DFT results

When lead incorporated on the copper sublattice in BaLaCuS₃ (space group #62) (1 in every 8 substituted) is calculated with r2SCAN, the cell length a is 11.38 angstrom, the b lattice parameter is 4.305 angstrom, the unit-cell edge length c is 11.95 angstrom, the average distance from the dopant site to its 4 nearest neighbors is 2.709 angstrom and the ΔV/V (per-atom volumes) is 2.586 %.
When nickel incorporated on the iridium sublattice in Ti₆IrBi (space group #200) (1 in every 4 substituted) is calculated with PET-OMat-S (machine-learned potential), the energy of substitution is 1.62 eV.
We ran r2SCAN on La₆BiSbO₆ (space group #8) and found that its enthalpy of formation is -3.11 eV per atom.
We ran r2SCAN on ScU3Cu8Si8 (space group I4mm) (remark: doubtful: it includes the strain energy of another functional's geometry) and found that its enthalpy of formation is -0.37 eV per atom.
When SnGe₂SiS₈ (space group #81) is calculated with AM05, the average electron effective mass is 0.67 m_e.
We ran r2SCAN on a freestanding sheet of SbSeCl and found that its cell length a is 4.006 angstrom and its thickness excluding van der Waals radii is 3.237 angstrom.
We ran PBEsol+DMFT on a neutral aluminum interstitial in HfCrAlC (space group #187) (simulation box of 32 atoms) and found that its largest long-lived d-shell local moment in the paramagnetic state is 1.013 Bohr magnetons and its maximum equal-time d-shell moment is 2.203 Bohr magnetons.
When palladium incorporated on the gold sublattice (site 1 of 2) in AuAg₂ (space group #189) (1 in every 9 substituted) is calculated with revTPSS (remark: doubtful: it includes the strain energy of another functional's geometry), the energy of substitution is -0.10 eV.